binary-encounter-Bethe (BEB) theory on Hartree-Fock orbitals with an ωB97M-V threshold gives gaseous GeCl2(OH)2 (name: dichlorodihydroxygermane) (remark: not checked against measurements) a peak total electron-impact ionisation cross-section of 11.5 Å² and an electron energy at the peak of the ionisation cross section of 81 eV.
binary-encounter-Bethe (BEB) theory on Hartree-Fock orbitals with an ωB97M-V threshold predicts that gaseous SeH(NEtMe) (name: (ethylmethylamido)hydridoselenium) (remark: not checked against measurements) has a peak total electron-impact ionisation cross-section of 14.6 Å² and an electron energy at the peak of the ionisation cross section of 71 eV.